Simulation summary

[DFT (r2SCAN)] TaNSe (P21/c): density of states within about 0.4 eV of the Fermi level = 0.111 states/eV per atom
[DFT-PBEsol] 3C-SiC (F-43m), +1.5% biaxial strain in the (001) plane, other dimensions held: hole mass (harmonic mean over directions) = 0.539 m_e, energy relative to the unstrained cell = 7.342 meV/atom, mean in-plane stress, positive in tension = 7.432 GPa [measured: unstrained SiC (3C, F-43m): hole mass = 0.45 m_e]
[PBE+D3] SnSi₅C₆ (P3m1), under biaxial strain of +2.4% in the (0001) plane, other dimensions fixed (remark: doubtful: it includes the strain energy of another functional's geometry): energy relative to the unstrained cell = 23.20 meV/atom
[PW91] lead bromide, 2D slab: ionization potential = 7.1 eV
[PET-OMAD-S (machine-learned potential)] Pd₂GeSi (P2₁), +1.6% isotropic strain within the (001) plane: volume = 15 Å³ per atom
[DFT (LDA)] Ni₆SbSe₂ (I4mm): mean distance to the nearest neighbour = 2.365 Å, lattice constant a = 3.627 Å, lattice constant c = 18.11 Å, mean distance from the Se site to its first shell of neighbours = 2.398 Å
[GLLB-SC] SnSi₂Ge₃ (C222₁): mean electron mass = 0.28 electron masses
[PET-OMat-S (machine-learned potential)] Ag₃Au₃Sb₂ (R3m): lowest optical phonon at the zone centre (negative if imaginary) = -36.79 cm⁻¹
[DFT-PBE] ZrTi₃O₈ (P2), under 15 GPa: volume = 10 Å³ per atom
[hybrid DFT (HSE06)] lanthanum yttrium oxide (P3m1), -0.75% [0001] uniaxial strain: calculated smallest direct gap = 5.926 eV
[DFT-PBEsol] YSc₂GaN₄ (P4mm), lattice fixed to that of YSc₂InN₄: calculated band gap = 0.3 eV
[PBE+D3(BJ)] cubic cesium lead bromide, -2.4% [111] uniaxial strain (remark: without LO-TO splitting): top optical phonon = 96 cm⁻¹
[PBE+U] ScMn2F8 (I-42m): lattice constant a = 4.938 Å, lattice constant c = 10.82 Å
[optB88-vdW] Co₃Si (P6₃/mmc), NM calculation: calculated band gap = 0.0 eV [measured: Co3Si (phase not stated): band gap = 0 eV (metallic, no gap)]
[DFT-PBEsol] BaSrNbTiO₆ (P4mm), -1.2% isotropic strain within the (001) plane: volume = 13 Å³ per atom
[DFT (LDA)] ZrWO5 (I4mm), at 5 GPa: mean electron mass = 0.41 electron masses
[DFT-PBEsol] WMo (Imma), -1.2% uniaxial strain along [010]: volume = 15 Å³ per atom
[r²SCAN+D3(BJ)] Re₄S₃Se₄Te (Cm): mean distance from the Re site to its 6 nearest neighbours = 2.506 Å
[SevenNet-0 (machine-learned potential)] BaCo₂PAs (I4mm): volume = 19 Å³ per atom
[DFT-PBEsol] Sc₂GeSiO₇ (Cm), -0.8% isotropic strain within the (001) plane: longest distance from Si to its first shell of neighbours = 1.661 Å, strain normal to the (001) plane = 0.822 %
[GFN1-xTB (tight binding)] GeSi₂ (Imma), under 3 GPa: calculated smallest direct gap = 0.610 eV
[DFT (r2SCAN)] CSi₉ (I-4): lattice constant a = 8.221 Å, lattice constant c = 5.223 Å, density = 2.491 g/cm³, mean distance to the nearest neighbour = 2.134 Å, shortest distance from Si to its first shell of neighbours = 1.942 Å, longest distance from Si to its first shell of neighbours = 2.361 Å
[rev-vdW-DF2] GeBi₂Sb₂Te₇ (P3m1), +2.25% shear deformation between [1-100] and [0001]: mean distance to the nearest neighbour = 3.040 Å, shortest distance from Ge to its first shell of neighbours = 2.981 Å, longest distance from Ge to its first shell of neighbours = 3.020 Å
[SCAN] Cd3SSeTe (P3m1), +3% biaxial strain in the (0001) plane, other dimensions held (remark: doubtful: the cell may not be fully relaxed): calculated band gap = 0.4 eV